DFT-r2SCAN run on Sr3RhN3 (0001) surface (P63/m), 10.5 Å film finished: WF = 2.8 eV